crystal  case  functional  remark  oxidation energy of the stoichiometric interface (relative to O₂ at 0 K, uncorrected) [eV per O added]
orthorhombic (Pca2_1) ZrO₂(001) ferroelectric capacitor with W(110) electrodes at zero bias  8 cation planes thick, bcc W strained to fit the film, abrupt single-domain model, polarization counted from cubic fluorite, with 1 O added for each outermost cation at its top interface, polarized away from the top interface  r2SCAN+rVV10  not checked against measurements; includes any change in the interface's reconstruction  -4.08
shorted Hf₀.₅Zr₀.₅O₂-based FeCAP (Pca21 phase, (111) orientation) with Pt(111) electrodes  6 cation planes thick, ordered alloy, fcc Pt strained to fit the film, abrupt single-domain model, polarization counted from cubic fluorite, with 1 O added for each outermost cation at its top interface, polarized away from the top interface  PBEsol with a finer k-mesh on r2SCAN+rVV10 geometries  not checked against measurements; an electrode reconstructed; an energy is sensitive to the k-mesh; an electrode reconstructed in the reference capacitor; includes any change in the interface's reconstruction  -0.65